Simulation summary

a-In-Ga-O (cation ratio In:Ga = 3:1), In atom (neighbours O at 2.05, 2.08, 2.12, 2.17 and 2.18 Å; nearest metal In at 3.25 Å; 2.64 Å from the defect) at an O vacancy (charge +2; the missing O was bonded to 4 In; nearest metals In at 2.5 Å, In at 2.6 Å, In at 2.7 Å, In at 2.8 Å and Ga at 2.9 Å) | HSE06 ΔSCF on r²SCAN geometries (remark: not checked against measurements; a learned potential made the glass; without the cell's charged background, about 0.2 eV higher per unit of positive charge) | ΔBE(In 3d) relative to the In mean in the defect-free film 0.20 eV
the gas-phase protolysis Cu(dmap)2 + CH3CH(CH3)OH → Cu(CH3CH(CH3)O)(dmap) + Hdmap, Hdmap: 1-dimethylamino-2-propanol, dmap: 1-dimethylamino-2-propoxide | r²SCAN-D4//ωB97X-D3(BJ) (remark: the same calculation in ωB97M-V missed its lab check on activation energies; the saddle lies below the separated products) | activation enthalpy ΔH‡ at 298 K for the doublet pathway from isolated reactants -15.6 kJ/mol
CH2CCHC adsorbed on Ir(111) with an O precoverage of 3.9 nm⁻², lateral cell area: 1.03 nm² | r²SCAN+rVV10//rev-vdW-DF2 (remark: the same calculation in rev-vdW-DF2 missed its lab check on clean surfaces) | change in adsorption energy relative to the clean surface (positive = weaker binding) 0.36 eV
an extra Ge atom in hydrogenated amorphous silicon, with 10% H, Fermi level at mid-gap | DD-PBE0 on r²SCAN geometries (remark: not checked against measurements; a learned potential made the glass; no lower charge was tried) | preferred charge state 0.00 e